Formula & System & Functional & Remark & Result \\
\hline
hydroxylated (101) face of α-cristobalite SiO₂ with 4.9 OH nm⁻² present as single silanols & band of the bend of OH bonded to Hf and Si (one mode per cell) at the reacting site before the step O-HfCl3* + NH3 → O-HfCl2(NH2)* + HCl (earlier: HfCl4 binds at O-H and loses Cl as HCl), 1.6 nm² surface cell & rev-vdW-DF2 & such values missed their lab check in r2SCAN+rVV10 & harmonic wavenumber 1118 cm-1 \\
dimerized Si(100) slab (2×1 reconstruction, one terminal H per dimer atom) & band of the umbrella of CH3 bonded to Si (3 modes per cell) at the reacting site after the step Si-H* + SiMe3(NMe2) → Si-SiMe3* + HNMe2, 1.2 nm² surface cell & r2SCAN+rVV10 & the product may have lower forms & harmonic wavenumber (intensity-weighted mean) 1255 cm-1; harmonic wavenumber with D in place of H 994 cm-1 \\